Task: estimate the DFT-HSE06 result for a neutral Cu vacancy in MgSc4PtCu2 in R-3m (32-atom cell, from the pure elements) (remark: doubtful: it includes the strain energy of another functional's geometry).
Answer: energy of formation 1.32 eV

Task: estimate the DFT-PBEsol result for a neutral molybdenum vacancy (VMo) (next to 8 Mo) in TaMo2 in P-3m1 (36-atom host supercell, Mo-rich regime).
Answer: energy of formation 4.70 eV

Q: What does AM05 give for a neutral nickel vacancy (VNi) (next to 4 Fe, 4 Ni, 2 Pd and 2 Pt) in Fe3Pt4PdNi4 in Pm (relative to the pure elements, supercell of 24 atoms) (remark: doubtful: it includes the strain energy of another functional's geometry)?
A: The energy of formation is 1.79 eV.

Q: What does DFT-r2SCAN give for a neutral niobium-on-tantalum antisite defect (NbTa) in TiTa2NbC4 in P4/mmm (relative to the pure elements, supercell of 32 atoms)?
A: The energy of formation is 0.16 eV.

Q: What does DFT-r2SCAN give for a neutral cadmium vacancy (VCd) in Cs3CdH5 in I4/mcm (relative to the pure elements, supercell of 36 atoms)?
A: The energy of formation is 1.40 eV.

Q: What does DFT (LDA) give for a neutral hydrogen vacancy (VH) in SrNiH6 in R-3m (relative to the pure elements, supercell of 32 atoms) (remark: doubtful)?
A: The energy of formation is 1.15 eV.

Q: What does DFT-PBEsol give for a neutral titanium-on-ruthenium antisite defect (TiRu) (next to 2 Al and 6 Ti) in Ti2Ru3RhAl2 in Pmm2 (relative to the pure elements, supercell of 32 atoms)?
A: The energy of formation is 1.57 eV.

Task: estimate the DFT-r2SCAN result for a neutral Cd vacancy (site 3 of 4) in MgCd4S3Se2 in P1 (30-atom cell, from the pure elements).
Answer: energy of formation 4.23 eV

Task: estimate the DFT-HSE06 result for a neutral silicon vacancy (VSi) (site 1 of 2) in BaSr2Mn2Si4O14 in C2 (relative to the pure elements, supercell of 46 atoms) (remark: doubtful).
Answer: energy of formation 11.77 eV

Q: What does DFT-HSE06 give for a neutral boron interstitial defect (B_{i}) in La2RuSi in R3m (relative to the pure elements, supercell of 28 atoms) (remark: doubtful: it includes the strain energy of another functional's geometry)?
A: The energy of formation is 0.71 eV.

Q: What does DFT-r2SCAN give for a neutral tin-on-gallium antisite defect (SnGa) (4-fold site) in La2Cu4Ga3Sn in P-4m2 (relative to the pure elements, supercell of 30 atoms)?
A: The energy of formation is 0.15 eV.

Task: estimate the DFT-PBEsol result for a neutral tin-on-selenium antisite defect (SnSe) (next to 1 Ca and 5 Sn) in CaSn3Se4 in Cmmm (relative to the pure elements, supercell of 32 atoms).
Answer: energy of formation 2.24 eV

Q: What does r²SCAN+rVV10 give for a neutral germanium vacancy (VGe) in SnGeBi2Te5 in R3m (relative to the pure elements, supercell of 36 atoms)?
A: The energy of formation is 1.18 eV.

Task: estimate the DFT-r2SCAN result for a neutral strontium interstitial (Sr_{i}) in Sr5Ag3 in Fmmm (32-atom host supercell, Sr-rich regime).
Answer: energy of formation 1.59 eV

Q: What does r²SCAN+D3(BJ) give for a neutral indium interstitial (In_{i}) in In2Ga2Se5Te in P1 (relative to the pure elements, supercell of 30 atoms)?
A: The energy of formation is 0.76 eV.

Task: estimate the DFT-r2SCAN result for a neutral tin vacancy (VSn) (site 2 of 4) in In3Sn5 in Pmmm (32-atom host supercell, In-rich regime).
Answer: energy of formation 0.17 eV

Task: estimate the OFR2 result for a neutral zinc-on-gold antisite defect (ZnAu) (next to 2 Ag, 3 Au and 7 Zn) in Au5Ag2Zn5 in C2/m (relative to the pure elements, supercell of 36 atoms) (remark: doubtful: it includes the strain energy of another functional's geometry).
Answer: energy of formation 0.37 eV

Q: What does DFT-r2SCAN give for a neutral yttrium-on-indium antisite defect (YIn) (next to 6 Rh) in Y2Rh3PdIn2 in P3m1 (relative to the pure elements, supercell of 32 atoms)?
A: The energy of formation is -0.33 eV.

Q: What does DFT-r2SCAN give for a neutral potassium vacancy (VK) (site 2 of 2) in K3Ta2PbO9 in P-3m1 (relative to the pure elements, supercell of 30 atoms)?
A: The energy of formation is 5.29 eV.

Q: What does DFT (LDA) give for a neutral oxygen vacancy (VO) in Ba2AuO2Cl in R-3m (relative to the pure elements, supercell of 42 atoms) (remark: doubtful: it includes the strain energy of another functional's geometry)?
A: The energy of formation is 4.21 eV.

Task: estimate the MACE-MPA-0+D3(BJ) (machine-learned potential) result for a neutral vanadium interstitial in RbCaVCl6 in P312 (relative to the pure elements, supercell of 27 atoms).
Answer: energy of formation 0.04 eV

Q: What does DFT-PBEsol give for a neutral aluminum vacancy (VAl) in Al2BAs3 in I-4m2 (relative to the pure elements, supercell of 30 atoms)?
A: The energy of formation is 2.43 eV.

Task: estimate the r²SCAN+D3(BJ)-ATM result for a neutral indium vacancy (VIn) in YSc3In2N6 in P-3m1 (relative to the pure elements, supercell of 36 atoms).
Answer: energy of formation 5.92 eV

Q: What does DFT-HSE06 give for a neutral selenium vacancy (VSe) in Sc10As3Se3 in P-62m (relative to the pure elements, supercell of 32 atoms) (remark: doubtful: it includes the strain energy of another functional's geometry)?
A: The energy of formation is 4.47 eV.